DFT results

R-3m Sr3V2O8(0001) on Pm-3m SrTiO3(100), coincidence cell 2 was studied in r2SCAN+rVV10 with HSE06 band edges, where its valence offset (film less substrate) equals -0.618 eV and its conduction offset (film less substrate) equals 1.28 eV. I4/mcm Ta2Si(211) on Pnma PtSi(011) was studied in r2SCAN+rVV10, where its work of separation equals 3.20 J/m², its shortest distance across equals 2.31 Å and its contact potential equals -0.601 eV.